Calculated properties

[r2SCAN meta-GGA] (112̄0) ordered InTe₀.₅Se₀.₅ surface (R3̄m), 4.2 Å thick film: mean density of states in a window of roughly ±0.2 eV centred on E_F = 0.430 states/eV per atom